Calculated properties

Within HSE06, a (001)-oriented film of Au3Ag6In2 (ca. 10 Å thick, in the ordered crystal's own setting, outermost Ag sites occupied by Cu) is found to have a work function of 4.49 eV. A (1 1 0)-oriented surface of FeCu8 (space group I4/mmm) (thickness t = 10.7 Å) was studied in r2SCAN+rVV10 (remark: not the ground state), where its work function equals 4.59 eV. A (10-10)-oriented surface of ZrPo (space group P6_3/mmc) (thickness t = 16.3 Å) was studied in HSE03, where its work function equals 3.58 eV. A (1 0 0)-oriented surface of Pt4Ni3Sn (space group I4/mmm) (thickness t = 7.8 Å) was studied in AM05, where its work function equals 4.90 eV. Within HSEsol, a (1 0 0)-oriented surface of BaAg4Sb2 (space group P4_2/mnm) (thickness t = 12.7 Å) is found to have a work function of 4.30 eV. Within BEEF-vdW, the (100) surface of Rh3Pt (space group I4/mmm) (7.6 Å film) is found to have a work function of 5.46 eV. Within PBEsol, a (100)-oriented film of CaAuGa (ca. 8 Å thick, in the ordered crystal's own setting, outermost Ca sites occupied by Ba) is found to have a work function of 2.18 eV. A (1 0 0)-oriented surface of PtAg3 (space group I4/mmm) (thickness t = 8.1 Å) was studied in r²SCAN, where its work function equals 4.61 eV. The (0001) surface of TaSn2 (space group P6422) (7.4 Å film) was studied in PBEsol, where its work function equals 4.26 eV. A (1 0 0)-oriented surface of La4RuIr (space group Cmmm) (thickness t = 9.4 Å) was studied in HSE06, where its work function equals 2.55 eV. Within r²SCAN, a (100) film of LaRhPdP2 (about 8 Å thick (on the ordered crystal's own axes)) is found to have a work function of 4.04 eV. A (1 0 1)-oriented surface of Hf5Fe4Zn (space group P4/mmm) (thickness t = 12.2 Å) was studied in r²SCAN, where its work function equals 3.98 eV.